{"formula": "HgCdMgS3", "sg": "P3m1", "xc": "PET-OMat-S (machine-learned potential)", "formation energy [eV/atom]": -0.72}
{"formula": "Ti2HfZn3N6", "sg": "C2/m", "xc": "DFT-r2SCAN", "remark": "doubtful", "hole mass (harmonic mean over directions) [m_e]": 0.356}
{"formula": "SnCu2BeSe2S2", "sg": "C2", "xc": "evGW@r2SCAN", "calculated band gap [eV]": 1.37}
{"formula": "AlY5Sb6", "sg": "R3", "xc": "MACE-MPA-0 (machine-learned potential)", "formation energy [eV/atom]": -0.72}